Computed values

According to PBE, the cesium mercury chromium sulfide Cs2HgCrS4 in I-4 has a largest site-resolved magnetic moment of 1.65 μ_B, a μ_0M_s of 0.09 T and a FM stabilisation energy against the most favourable competing order of 3 meV per magnetic atom.